Simulation summary

crystal & case & functional & remark & result \\
\hline
amorphous phase of In-Ga-Zn-O with 4:2:3 cation stoichiometry & In atom (bonded to 6 O; 2.75 Å from the defect) at interstitial H (charge +1; as a hydroxyl; nearest metals Zn at 2.2 Å, Zn at 2.6 Å, In at 2.6 Å, In at 2.7 Å and In at 2.8 Å) & HSE06 on r2SCAN geometries & such values missed their lab check, which had only other elements; a learned potential made the glass & ¹¹⁵In quadrupolar coupling constant C_Q -195 MHz \\
amorphous In-Ga-Zn oxide (In:Ga:Zn = 2:1:1) & In atom (bonded to 6 O; 3.56 Å from the defect) at an O vacancy holding one H (charge -1; as H on metal; the missing O was bonded to 3 In and 1 Zn; nearest metals Zn at 1.8 Å, In at 2.2 Å, In at 2.7 Å, In at 2.8 Å and In at 3.4 Å) & LAK on r2SCAN geometries & such values missed their lab check, which had only other elements; a learned potential made the glass; it may ionize in a larger cell; metals trap two of the electrons, and in HSE06 such forms are almost never as stable as charge +1 & ¹¹⁵In quadrupolar coupling constant C_Q -188 MHz \\
amorphous In-Ga oxide (In:Ga = 1:1) & In atom (bonded to 6 O; 3.73 Å from the defect) at an O vacancy holding one H (charge -1; as H on metal; the missing O was bonded to 1 In and 2 Ga; nearest metals Ga at 1.9 Å, Ga at 2.0 Å, In at 2.2 Å, In at 3.1 Å and Ga at 3.2 Å) & r2SCAN & such values missed their lab check, which had only other elements; a learned potential made the glass; it may ionize in a larger cell; metals trap two of the electrons, and in HSE06 such forms are almost never as stable as charge +1 & ¹¹⁵In quadrupolar coupling constant C_Q -160 MHz; electric-field-gradient (EFG) asymmetry η 0.46 \\
amorphous InGaZnO4 of low density (5.24 g/cm³) & In atom (bonded to 5 O; 3.80 Å from the defect) at an O vacancy holding one H (charge +1; as H on metal; the missing O was bonded to 2 In and 1 Ga; nearest metals Ga at 1.8 Å, In at 2.3 Å, In at 2.4 Å, Ga at 3.3 Å and In at 3.4 Å) & HSE06 on r2SCAN geometries & such values missed their lab check, which had only other elements; a learned potential made the glass & ¹¹⁵In quadrupolar coupling constant C_Q 173 MHz \\
In2O3 in the amorphous phase & In atom (with a share of the trapped electrons; neighbours O at 2.10, 2.11, 2.21 and 2.32 Å; nearest metal In at 2.96 Å; 1.51 Å from the defect) at an O vacancy (charge 0; the missing O was bonded to 3 In; nearest metals In at 1.5 Å, In at 2.0 Å, In at 2.3 Å, In at 3.4 Å and In at 3.6 Å) & HSE06 on r2SCAN geometries & such values missed their lab check, which had only other elements; a learned potential made the glass; it may ionize in a larger cell & ¹¹⁵In quadrupolar coupling constant C_Q 159 MHz; electric-field-gradient (EFG) asymmetry η 0.30 \\
amorphous phase of In-Ga-Zn-O with 5:1:3 cation stoichiometry & In atom (bonded to 6 O; 3.91 Å from the defect) at an O vacancy (charge 0; the missing O was bonded to 2 In and 1 Zn; nearest metals In at 1.4 Å, In at 2.1 Å, Zn at 2.2 Å, In at 3.2 Å and Zn at 3.3 Å) & LAK on r2SCAN geometries & such values missed their lab check, which had only other elements; a learned potential made the glass & ¹¹⁵In quadrupolar coupling constant C_Q 184 MHz \\
amorphous phase of In-Ga-Zn-O with 2:2:1 cation stoichiometry & In atom (bonded to 5 O at 2.09 to 2.27 Å) (the lower in coupling of 2 such), quenched structure 7, no defects & HSE06 on r2SCAN geometries & such values missed their lab check, which had only other elements; a learned potential made the glass & ¹¹⁵In quadrupolar coupling constant C_Q -158 MHz \\
amorphous phase of In-Ga-Zn-O with 4:1:1 cation stoichiometry & In atom (with a share of the trapped electrons; neighbours O at 2.13, 2.16, 2.18 and 2.23 Å; nearest metal Zn at 3.03 Å; 1.96 Å from the defect) at an O vacancy (charge 0; the missing O was bonded to 3 In and 1 Zn; nearest metals Zn at 1.9 Å, In at 2.0 Å, In at 2.1 Å, In at 2.3 Å and In at 3.7 Å) & r2SCAN & such values missed their lab check, which had only other elements; a learned potential made the glass; it may ionize in a larger cell & ¹¹⁵In quadrupolar coupling constant C_Q 211 MHz; electric-field-gradient (EFG) asymmetry η 0.63 \\
amorphous phase of In-Ga-Zn-O with 3:1:2 cation stoichiometry & In atom (bonded to 6 O at 2.07 to 2.36 Å), quenched structure 6, no defects & LAK on r2SCAN geometries & such values missed their lab check, which had only other elements; a learned potential made the glass & ¹¹⁵In quadrupolar coupling constant C_Q 137 MHz \\
amorphous In-Zn oxide (In:Zn = 2:1) & In atom (bonded to 5 O; 2.54 Å from the defect) at an O vacancy holding two H (charge +2; as one H on metal and a hydroxyl; the missing O was bonded to 4 In; nearest metals In at 2.1 Å, In at 2.2 Å, In at 2.7 Å, In at 3.1 Å and In at 3.5 Å) & r2SCAN & such values missed their lab check, which had only other elements; a learned potential made the glass & ¹¹⁵In quadrupolar coupling constant C_Q -352 MHz; electric-field-gradient (EFG) asymmetry η 0.48 \\
amorphous phase of In-Ga-Zn-O with 3:1:1 cation stoichiometry & In atom (bonded to 7 O at 2.20 to 2.55 Å), quenched structure 2, no defects & r2SCAN & such values missed their lab check, which had only other elements; a learned potential made the glass & ¹¹⁵In quadrupolar coupling constant C_Q 160 MHz; electric-field-gradient (EFG) asymmetry η 0.83 \\
amorphous In-Zn-O with In:Zn = 1:1 & In atom (neighbours O at 2.12, 2.13, 2.15, 2.20 and 2.23 Å; nearest metal Zn at 3.11 Å; 3.04 Å from the defect) at interstitial H (charge +1; as a hydroxyl; nearest metals In at 2.6 Å, Zn at 2.6 Å, In at 2.7 Å, In at 2.9 Å and In at 3.0 Å) & r2SCAN & such values missed their lab check, which had only other elements; a learned potential made the glass; includes a lasting rearrangement of the glass & ¹¹⁵In quadrupolar coupling constant C_Q 323 MHz; electric-field-gradient (EFG) asymmetry η 0.20 \\
amorphous phase of In-Ga-Zn-O with 1:1:4 cation stoichiometry & In atom (bonded to 5 O at 1.97 to 2.26 Å), quenched structure 1, no defects & LAK on r2SCAN geometries & such values missed their lab check, which had only other elements; a learned potential made the glass & ¹¹⁵In quadrupolar coupling constant C_Q -259 MHz \\
amorphous In-Ga-O with In:Ga = 1:5 & In atom (bonded to 6 O; 2.85 Å from the defect) at interstitial H (charge -1; as a hydroxyl; nearest metals Ga at 2.5 Å, In at 2.5 Å, Ga at 2.5 Å, Ga at 2.8 Å and In at 2.9 Å) & HSE06 on r2SCAN geometries & such values missed their lab check, which had only other elements; a learned potential made the glass; metals trap two of the electrons, and in HSE06 such forms are almost never as stable as charge +1 & ¹¹⁵In quadrupolar coupling constant C_Q -217 MHz \\
amorphous phase of In-Ga-Zn-O with 2:1:3 cation stoichiometry & In atom (bonded to 6 O; 2.88 Å from the defect) at interstitial H (charge -1; as a hydroxyl; nearest metals Zn at 2.5 Å, Zn at 2.6 Å, In at 2.7 Å, In at 2.9 Å and Zn at 2.9 Å) & HSE06 on r2SCAN geometries & such values missed their lab check, which had only other elements; a learned potential made the glass; it may ionize in a larger cell; metals trap two of the electrons, and in HSE06 such forms are almost never as stable as charge +1 & ¹¹⁵In quadrupolar coupling constant C_Q 124 MHz \\
amorphous In-Ga-Zn oxide (In:Ga:Zn = 10:1:1) & In atom (bonded to 6 O; 3.76 Å from the defect) at interstitial H (charge -1; as H on metal; nearest metals In at 1.9 Å, In at 2.2 Å, In at 2.5 Å, In at 3.4 Å and In at 3.6 Å) & r2SCAN & such values missed their lab check, which had only other elements; a learned potential made the glass; usually not the lowest form at this charge; includes a lasting rearrangement of the glass & ¹¹⁵In quadrupolar coupling constant C_Q -145 MHz; electric-field-gradient (EFG) asymmetry η 0.56 \\
amorphous In-Ga-Zn oxide (In:Ga:Zn = 2:1:2) & In atom (bonded to 5 O; 3.43 Å from the defect) at an O vacancy holding two H (charge 0; as two H on metals; the missing O was bonded to 2 In, 1 Ga and 1 Zn; nearest metals Zn at 1.9 Å, In at 2.2 Å, Ga at 2.3 Å, In at 2.6 Å and Zn at 3.1 Å) & r2SCAN & such values missed their lab check, which had only other elements; a learned potential made the glass; includes a lasting rearrangement of the glass & ¹¹⁵In quadrupolar coupling constant C_Q 307 MHz; electric-field-gradient (EFG) asymmetry η 0.48 \\
amorphous phase of In-Ga-Zn-O with 1:3:2 cation stoichiometry & In atom (bonded to 5 O; 3.90 Å from the defect) at interstitial H (charge -1; as a hydroxyl; nearest metals Zn at 2.4 Å, Zn at 2.5 Å, Ga at 2.5 Å, Zn at 2.8 Å and In at 3.1 Å) & LAK on r2SCAN geometries & such values missed their lab check, which had only other elements; a learned potential made the glass; metals trap two of the electrons, and in HSE06 such forms are almost never as stable as charge +1; includes a lasting rearrangement of the glass & ¹¹⁵In quadrupolar coupling constant C_Q -244 MHz \\
amorphous phase of In-Ga-Zn-O with 1:1:2 cation stoichiometry & In atom (bonded to 6 O at 2.10 to 2.28 Å) (the lower in coupling of 2 such), quenched structure 6, no defects & r2SCAN & such values missed their lab check, which had only other elements; a learned potential made the glass & ¹¹⁵In quadrupolar coupling constant C_Q -118 MHz; electric-field-gradient (EFG) asymmetry η 0.13 \\